## cubic Nb$_{3}$W (Fm$\bar{3}$m)
r2SCAN results
free-carrier plasma frequency: 8.55 eV
root-mean-square Fermi velocity: 6.82 ×10⁵ m/s
resistivity–mean free path product (ρλ): 4.94 ×10⁻¹⁶ Ω m²